Computed values

Within DFT (PBEsol), the (010) face of GaInNAs in Cm (5.5 Å thick) is found to have an electron affinity χ of 4.43 eV.

Within HSE06 hybrid DFT, the (11-20) surface of KBaSb in P63/mmc (8.9 Å film) is found to have an electron affinity χ of 2.40 eV.